We ran GGA-PBEsol on Pd3Cu5 (Cmmm) and found that its density of states within about 0.4 eV of the Fermi level is 0.575 states/eV per atom.